First-principles data

fluorine interstitial in the subsurface region of tetragonal WSi2(112) (Si-terminated), the most weakly bound atom of an adsorbed layer of 4.8 F atoms/nm² (4 per cell), with the others left on the surface, most stable site up to 2.15 Å deep by rev-vdW-DF2 (remark: this method missed its lab check on pure metals; a host atom moved far off its site) => energy relative to the adsorbed state F* 3.93 eV